Simulation summary

Within LAK on r²SCAN geometries, an In atom (bonded to 5 O; 3.60 Å from the defect) at an O vacancy (charge 0; the missing O was bonded to 3 In; nearest metals In at 1.4 Å, In at 2.1 Å, In at 2.2 Å, In at 3.2 Å and In at 3.6 Å) in amorphous multicomponent oxide with In, Ga and Zn cations in a mole ratio of 10:1:1 (remark: such values missed their lab check, which had only other elements; a learned potential made the glass) is found to have a ¹¹⁵In quadrupolar coupling constant C_Q of -254 MHz.
Within r²SCAN+rVV10, Mg-substituted ZnO in the rocksalt structure (Mg cation-site fraction 4.17%) (stress-free, Zn46Mg2O48 SQS supercell, one configuration) is found to have a V per cation of 19.21 Å^3.
An O atom (of a hydroxyl; neighbours Zn at 1.98 Å (which has 5 O), Ga at 2.11 Å (5 O), Ga at 2.18 Å (5 O); H at 0.969 Å; 0.97 Å from the defect) at interstitial H (charge +1; as a hydroxyl; nearest metals Ga at 2.4 Å, Zn at 2.4 Å, Ga at 2.6 Å, Ga at 3.1 Å and Ga at 3.2 Å) in amorphous ternary oxide containing gallium and zinc in a mole ratio of 5 to 1 was studied in r²SCAN (remark: such values missed their lab check; a learned potential made the glass), where its electric quadrupole coupling constant C_Q of the O-17 nucleus equals -6.07 MHz and its quadrupolar asymmetry parameter η_Q equals 0.48.
Within r²SCAN+rVV10, HfO2 (Pbcn, SG 60) with cerium at 6.25% of cation sites (polar-phase (001) in-plane lattice, ε_∥ = 0%, this phase in its lowest-energy epitaxial orientation, single quasirandom Hf30Ce2O64 supercell) is found to have a mean Bader charge on Ce atoms of 2.44 e, a mean Bader charge on Hf atoms of 2.74 e and a mean Bader charge on O atoms of -1.36 e.
Within r²SCAN+rVV10, wurtzite Ga0.75Sc0.25N with 16.7% In on the cation sublattice (stress-free, Ga28Sc12In8N48 SQS supercell, one configuration) is found to have a mean basal-plane Born effective charge of N (⊥ c) of -2.80 e and an average Born effective charge of N along the c axis of -2.95 e.
C on Si's site next to P on Si's site in beta-Si3N4 [P63/m] (charge 0, C1 symmetry, local vibrational mode: the highest of 4, mainly a stretch of N-P) was studied in PBEsol at r²SCAN's lattice, where its harmonic frequency equals 1265 cm⁻¹.
Within LAK on r²SCAN geometries, an In atom (neighbours O at 2.09, 2.14, 2.16, 2.17 and 2.26 Å; nearest metal Zn at 3.03 Å; 5.8 Å from the defect) at an O vacancy holding one H (charge 0; as H on metal; the missing O was bonded to 2 Ga and 1 Zn; nearest metals Ga at 1.7 Å, Zn at 2.0 Å, Ga at 2.8 Å, Ga at 3.3 Å and Ga at 3.3 Å) in amorphous multicomponent oxide with In, Ga and Zn cations in a mole ratio of 1:3:2 (remark: a learned potential made the glass; it may ionize in a larger cell; this form is never the stable one in HSE06) is found to have a s-orbital spin population in the atom's PAW sphere of 0.002 electrons, a l = 1 projected spin population in the atom's PAW augmentation sphere of -0.001 electrons and a d contribution to the atomic spin moment inside the PAW sphere of 0.000 electrons.
wurtzite AlN with 16.7% La on the cation sublattice (film orientation (0001), biaxial strain 0%, one Al40La8N48 SQS, switching path: uniform, via layered hexagonal) was studied in HSE06 on r²SCAN+rVV10 geometries, where its theoretical VBM–CBM gap (at the transition state) equals 2.88 eV.
An unsupported (111) film with a thickness of 0.91 nm, made of molybdenum (Mo) [No. 229] (10 atomic layers thick, [1-21] transport direction, T = 300 K) was studied in r²SCAN (remark: not checked against measurements), where its Sharvin conductance per unit width with E_F shifted by -0.2 eV equals 8.16 G₀/nm, its Sharvin conductance per unit width with E_F shifted by -0.1 eV equals 6.66 G₀/nm, its Sharvin conductance per unit width with E_F shifted by +0.1 eV equals 6.96 G₀/nm and its Sharvin conductance per unit width with E_F shifted by +0.2 eV equals 6.15 G₀/nm.
The reaction O-H* + Hf(OtBu)4 → O-Hf(OtBu)3* + tBuOH (Hf(OtBu)4 = tetrakis(tert-butoxo)hafnium) at a full inhibitor layer of ethanol (bound by EtOH + OH* → C2H5O* + H2O; 5.9 per nm²) on amorphous HfO2 film surface with an areal OH density of 6.7/nm² (slab cell with a surface area of 1.19 nm²) was studied in rev-vdW-DF2//r²SCAN+rVV10 (remark: not checked against measurements; a lower path may exist; from a constrained structure, not a true saddle; one patch of a glass that a learned potential made), where its transition-state energy relative to the separated reactants equals 5.08 eV and its increase in TS energy caused by the inhibitor, relative to the uninhibited surface, each at its best site equals 6.58 eV.
Within HSE06-D3(BJ)//r²SCAN+rVV10, ethanol adsorbed on amorphous SiO2 film surface with an areal OH density of 4.1/nm² (slab cell with a surface area of 1.45 nm²) (remark: not checked against measurements; one patch of a glass that a learned potential made; the slab has a lower form) is found to have an energy of molecular adsorption, with negative values meaning bound of -1.01 eV.
Within HSE, ZrPt [Cmcm] (r2SCAN structure, axes a < c < b) (remark: the lattice has imaginary phonons at 295 K in one or more functionals) is found to have a Fermi velocity averaged over the Fermi surface of 6.44 ×10⁵ m/s.
a pair of neutral Si and Os atoms in vacuum (for the lowest-energy unrestricted determinant found) was studied in scalar-relativistic PBE0 (remark: unlike r2SCAN's), where its number of excess majority-spin electrons at a distance of 0.6 Å equals 0.00.
2H-WS2 (P63/mmc) with As on 2.08% of the S sites (7.7×10²⁰ cm⁻³) (bulk layered crystal, periodic array of neutral dopants, at the undoped r2SCAN+rVV10 lattice, no spin-orbit coupling) was studied in HSE06 on r²SCAN+rVV10 geometries (remark: this method missed its lab check), where its theoretical ΔE_g on doping (host-like band edges) equals -0.096 eV.
the transition state of the gas-phase silylation Ru(C2H5)Cp(CO)2 + Si2H6 → Ru(SiH3)Cp(CO)2 + SiH3CH2CH3 (singlet-state reaction) was studied in ωB97X-D3(BJ), where its imag. freq. (abs. value) equals 246 cm⁻¹, its Ru···Si separation in the additional bonding contact between the reactants equals 2.23 Å, its Mayer bond order (MBO) of the additional Ru–Si bond linking the reactants equals 0.82, its Ru···H separation in the additional bonding contact between the reactants equals 1.79 Å, its Mayer bond order (MBO) of the additional Ru–H bond linking the reactants equals 0.34 and its Hirshfeld charge of the first reactant fragment equals -0.01 e.
The reaction Cl* + H* → HCl(g) (recombinative desorption) at a threefold atom at the trench's edge and the dimer atom that it bears (Ga-Cl and As-H) on otherwise clean GaAs(001)-β2(2×4) surface (lateral cell area of 2.55 nm²) was studied in RPBE//r²SCAN+rVV10 (remark: r2SCAN+rVV10 missed its lab check on barriers), where its barrier height equals 1.12 eV, its reverse barrier height with respect to the products in their adsorbed state equals 0.25 eV and its ΔE‡_overall, largest rise from any state to a subsequent one, desorption step included equals 1.12 eV.
the 180° domain wall on (010) in polar orthorhombic (Pca21) Hf0.958Si0.042O2 (with the tetragonal pattern kept and the polar layers in register, one random arrangement of 216 sites) was studied in HSE06 on r²SCAN+rVV10 geometries (remark: not checked against measurements; the walls aren't all flat), where its domain wall formation energy (DWE) equals 104 mJ/m² and its mean barrier for the wall to move one step, held flat (with oxygen staying in its cation tetrahedron) equals 102 mJ/m².
gaseous Ti(OMe)⁺ (cation of: methoxotitanium) was studied in ωB97M-V//ωB97X-D3(BJ), where its spin multiplicity of the ground state equals 3.
The Co_Al defect in aluminium nitride (AlN) was studied in HSE, where its shortest Co–N separation, defect charge -2 equals 2.03 Å and its off-center distance of the Co dopant, charge state -2 equals 0.07 Å.
Within HSE06 on r²SCAN geometries, an In atom (neighbours O at 2.02, 2.06, 2.08, 2.12 and 2.65 Å; nearest metal Zn at 2.88 Å; 4.08 Å from the defect) at an O vacancy (charge +1; the missing O was bonded to 3 In and 1 Zn; nearest metals Zn at 1.9 Å, In at 2.1 Å, In at 2.6 Å, In at 2.6 Å and In at 3.2 Å) in amorphous In-Ga-Zn oxide (In:Ga:Zn = 2:1:3) (remark: not checked against measurements; a learned potential made the glass; it may ionize in a larger cell; this method's Ga and In couplings were 30 to 70% too small in two measured radicals; the isotropic part lacks core polarization; this form is never the stable one in HSE06) is found to have a Fermi contact term for ¹¹⁵In of 36.5 MHz, a smallest-magnitude principal value of the ¹¹⁵In hyperfine tensor of 35.1 MHz, an intermediate-magnitude principal value of the ¹¹⁵In hyperfine tensor of 35.5 MHz and a principal hyperfine parameter A_ii of ¹¹⁵In (largest in magnitude) of 38.9 MHz.
The B_i defect in diamond (carbon) (lowest-energy configuration for each charge state) was studied in r²SCAN, where its lowest of the three principal elastic dipole components, charge +1, Fermi level pinned to the VBM (positive = lattice dilation) equals 16.9 eV, its elastic dipole P_mid (intermediate eigenvalue, positive for outward expansion of the crystal), charge +1, E_F = VBM equals 26.9 eV and its maximum principal elastic dipole, charge +1, E_F − E_VBM = 0 (positive for expansion) equals 50.9 eV.
The Li_Ga defect in gallium(III) nitride (GaN) (total magnetic moment 2 μB for q = 0 and 1 μB for q = -1) was studied in HISS (remark: such barriers missed their lab check, and real ones can be far lower), where its Marcus activation energy for electron capture by the defect in charge state 0 equals 1.55 eV and its Marcus hole-capture barrier, q = -1 equals 0.01 eV.
Within RPBE//r²SCAN+rVV10, the etch step *Zr + *OH + HF(g) → *Zr-F + H2O(g) (HF turning OH into H2O) on hydroxylated monoclinic ZrO2 (001) slab, 7.5 bridging OH per nm² (A = 1.07 nm² per surface cell) (remark: not checked against measurements) is found to have an E(TS) − E(adsorbed state) of 0.16 eV, a transition-state energy relative to the separated reactants of 0.01 eV and an energy barrier of the back reaction from the adsorbed products of 0.40 eV.
a pair of neutral Al and V atoms in vacuum (lowest state found, impact parameter b = 0, vs. E_cm) was studied in scalar-relativistic r²SCAN (remark: not checked against measurements), where its minimum approach distance at an energy of 300 eV equals 0.653 Å, its minimum approach distance at an energy of 1000 eV equals 0.4301 Å and its minimum approach distance at an energy of 3000 eV equals 0.2787 Å.
Within HSE06 on r²SCAN geometries, an O atom (bonded to 2 In and 1 Ga; 3.80 Å from the defect) at interstitial H (charge -1; as H on metal; nearest metals Ga at 1.5 Å, Ga at 2.5 Å, In at 2.6 Å, In at 3.0 Å and In at 3.1 Å) in amorphous multicomponent oxide with In, Ga and Zn cations in a mole ratio of 2:2:1 (remark: such values missed their lab check; a learned potential made the glass; usually not the lowest form at this charge; includes a lasting rearrangement of the glass) is found to have an electric quadrupole coupling constant C_Q of the O-17 nucleus of 5.09 MHz.
Within PBE0-D3(BJ)//ωB97X-D3(BJ), the gas-phase ion-pair formation e⁻ + InMe(NiPr2) → InMe⁻ + NiPr2⁺ (rearranged) + e⁻ (remark: not checked against measurements) is found to have a thermochemical threshold at 0 K of 5.95 eV.
A Cl atom (bonded to Hf, and to Cu of the surface; one of 3 alike) of intact adsorbed HfCl4 on bare Cu(111) (coverage 1.14 per nm²) was studied in r²SCAN+rVV10, where its r(Cl-Hf) equals 2.47 Å, its r(Cl_ads–Cu_surf) equals 2.43 Å and its height relative to the topmost heavy atom of the surface before adsorption equals 2.4 Å.
the reaction cyclo[CH2CH2CHCHCH]* → CpH* + H* on Si-terminated C49-TiSi2(021) (axes a < c < b) was studied in RPBE//rev-vdW-DF2 (remark: not checked against measurements), where its energy of reaction with all species adsorbed separately equals 0.17 eV.
Within r²SCAN, interstitial O in amorphous Ga2O3 (at a site where it rests at charge 0 as a peroxide ion, with O bonded to Ga at 1.93 Å, Ga at 2.05 Å, and O bonded to Ga at 1.85 Å, Ga at 2.02 Å) (remark: a learned potential made the glass; not checked against measurements, and a related check on crystals missed; one site in one model) is found to have a (2-/0) CTL above the VBM of 0.93 eV.
Ru deposition on an Ru(0001) substrate by thermal ALD with sequential exposures to RuO4 and then SiH4 (doses: 10 Pa for 2 s then 100 Pa for 10 s, with 5 s purges) was studied in a mean-field microkinetic model on r²SCAN+rVV10//rev-vdW-DF2 (worse than guessing on published processes) (remark: this model missed its lab check; no growth of Ru, with solid SiO2 favoured; that may be false, as this functional puts deposition too far uphill), where its net number of Ru atoms deposited per unit area per cycle at 100 °C equals 0.00 atoms/nm², its net number of Ru atoms deposited per unit area per cycle at 200 °C equals 0.00 atoms/nm², its net number of Ru atoms deposited per unit area per cycle at 300 °C equals 0.00 atoms/nm² and its net number of Ru atoms deposited per unit area per cycle at 400 °C equals 0.00 atoms/nm².
Within r²SCAN, Cl at the Mo(110)/TaN(0001) coincidence interface with N-terminated WC-type TaN (solute replacing Mo, d = 1.4 Å from the interface plane, solute density 1/1.05 nm⁻², coincidence cell 15:14, twist 0.4°, ε(TaN) = 1.4%, -0.7%) (remark: not checked against measurements; an idealized interface, with no sites tried inside the TaN) is found to have a ΔE_seg (bulk Mo substitutional reference, negative = exothermic segregation) of -1.23 eV.
The reaction OctSH → C8H17S* + H* (by S-H scission, with the H going to the surface's N; OctSH = 1-octanethiol) on pristine (100) surface of TiN (slab cell with a surface area of 1.78 nm²) was studied in rev-vdW-DF2//r²SCAN+rVV10 (remark: r2SCAN+rVV10 missed its lab check on barriers), where its surface reaction barrier starting from the adsorbed state equals 0.31 eV and its transition-state energy relative to the separated reactants equals -1.00 eV.